First-principles data

cubic H6 Rb3 Rh1 [Fm-3m, No. 225], Cs_Rb (6-fold site), 1 out of 12 / r2SCAN / unit cell dimension a 8.747 Å / mean distance between the dopant and its 6 nearest neighbours 2.722 Å / ΔV_atom/V_atom 1.814 %
D1a MoNi4, (100)-oriented surface, 11.3 Å thick film / PBEsol / vacuum work function 4.86 eV
hexagonal H3 La1 [P63/mmc, No. 194] / r2SCAN / cell volume per atom 12.3 A^3/atom
CaLaAl2Si2 [P-3m1], neutral Ca vacancy, 24-atom cell, from the pure elements / HSE06 (remark: doubtful: it includes the strain energy of another functional's geometry) / E_form 2.85 eV
MoRu2Ni2 [I4mm] / PBEsol / lowest optical phonon frequency at Γ (imaginary shown as negative) 115.1 cm-1
SrPd2Ga [P63/mmc], (10-10) surface, 7.5 Å film / HSEsol / vacuum work function 3.25 eV
trigonal In6 Mg1 Ni1 Sr2 [P-3m1, No. 164], (10-10)-oriented surface, 6.0 Å thick film / BEEF-vdW / vacuum work function 3.59 eV
orthorhombic As4 In7 N2 P1 [Imm2, No. 44] / BLYP / calculated energy separation between the highest filled and lowest empty states 0.000 eV
orthorhombic C1 In1 Zr3 [Cmcm, No. 63] / r2SCAN+SOC / electronic density of states near the Fermi level (within about 0.4 eV) 0.599 states/eV per atom
orthorhombic In2 Mg5 Sr1 [Immm, No. 71], Ge_In, 1 out of 6 / r2SCAN / unit cell dimension a 4.517 Å / unit-cell parameter b 8.472 Å / c lattice constant 10.91 Å / mean distance between the dopant and its 7 nearest neighbours 2.854 Å / ΔV_atom/V_atom -2.230 %
monoclinic Cu2 Pd2 Sn1 [C2/m, No. 12] / r2SCAN-L / electronic density of states near the Fermi level (within about 0.4 eV) 0.369 states/eV per atom
Mn2FeAl [Fm-3m] / PBEsol (remark: not the ground state) / unit cell dimension a 5.788 Å / mass density 6.603 g/cm3 / average distance from each atom to its closest neighbor 2.506 Å / mean Fe–neighbor distance (8 nearest neighbors) 2.506 Å
monoclinic C4 Si1 Ti2 W1 [Pm, No. 6] / r2SCAN / unit cell dimension a 5.761 Å / unit-cell parameter b 3.224 Å / c lattice constant 10.63 Å / mass density 5.985 g/cm3 / average distance from each atom to its closest neighbor 1.949 Å / angle between the a and c axes of the conventional cell 91.43 deg
α-NiMoO4, W_Mo (site 1 of 2), 1 out of 4 / r2SCAN+rVV10 / substitutional energy -0.75 eV
Zr2VAuN [P4/mmm] / HSE06 / enthalpy of formation -0.98 eV/atom
tetragonal Pt9 Sc1 Ti2 [P4/mmm, No. 123], neutral B_i, 24-atom supercell / PBEsol / electronic density of states near the Fermi level (within about 0.4 eV) 0.736 states/eV per atom